{"compound": "a-SiO2 (4.1 OH/nm²)", "system": "reaction O-H* + HfCp2Cl2 → O-Hf(C5H5)Cl2* + CpH (HfCp2Cl2 = dichlorobis(cyclopentadienyl)hafnium) at a full inhibitor layer of bis(dimethylamino)dimethylsilane (bound by SiMe2(NMe2)2 + H* → SiC4H12N* + C2H7N; 2.1 per nm²), less one molecule per cell,, 1.45 nm² of surface per supercell", "method": "r²SCAN+rVV10", "remark": "one patch of a glass that a learned potential made; the reference layer relaxed to a lower form; the slab has a lower form", "reacting H-C distance at the transition state [Å]": 1.33, "reacting Hf-O distance at the transition state [Å]": 2.15, "reacting O-H distance at the transition state [Å]": 1.30, "reacting Hf-C distance at the transition state (shortest of 5) [Å]": 2.52, "reacting Hf-C distance at the transition state (longest of 5) [Å]": 3.59}
{"compound": "a-Si3N4 surface bearing 4.3 NH2 groups and 4.3 NH groups per nm²", "system": "reaction N-H* + Ru(EtCp)2 → N-Ru(EtCp)* + EtCpH (Ru(EtCp)2 = bis(ethylcyclopentadienyl)ruthenium) at a full inhibitor layer of acetic acid (bound by AcOH + NH2* → C2H3O2* + NH3; 4.3 per nm²), less one molecule per cell,, 1.16 nm² of surface per supercell", "method": "r²SCAN+rVV10", "remark": "a spectator ligand has slipped on or left its metal; an unconfirmed saddle; one patch of a glass that a learned potential made; the slab has a lower form", "reacting H-C distance at the transition state [Å]": 2.57, "reacting Ru-N distance at the transition state [Å]": 2.13, "reacting N-H distance at the transition state [Å]": 1.43, "reacting Ru-C distance at the transition state (shortest of 5) [Å]": 2.14, "reacting Ru-C distance at the transition state (longest of 5) [Å]": 2.37}